1. plasma-free ALD of Rh on Rh(111) with (ethylcyclopentadienyl)(1,3-cyclohexadiene)Rh(I) pulsed first, O2 second and NH3 third, doses: 10 Pa for 2 s then 100 Pa for 10 s then 100 Pa for 10 s, with 5 s purges, chd: 1,3-cyclohexadiene: a mean-field microkinetic model on r2SCAN+rVV10//rev-vdW-DF2 (worse than guessing on published processes) (remark: this model missed its lab check; depends on steps whose barriers are unknown; the model has no sink for the precursor's carbon, so any that stays limits growth; the slab's lower magnetic state isn't used; no growth of Rh, with solid C favoured; that may be false, as this functional puts deposition too far uphill) net per-cycle Rh growth at 100 °C 0.00 atoms/nm²
2. RhSi growth on the Si-terminated (011) surface of MnP-type RhSi (lattice parameters b < a < c) by thermal ALD with [RhCl(PF3)2]2 first and SiH4 second, doses: 10 Pa for 2 s then 100 Pa for 10 s, with 5 s purges: a mean-field microkinetic model on rev-vdW-DF2 (worse than guessing on published processes) (remark: this model missed its lab check; growth from the precursor alone may be false; some by-products' volatility is assumed; saturation is unsure, as dense layers rebuild the surface; no growth of RhSi, with solid SiP favoured; that may be false, as this functional puts deposition too far uphill) net per-cycle Rh growth at 200 °C 0.044 atoms/nm², net per-cycle Si growth at 200 °C 0.058 atoms/nm²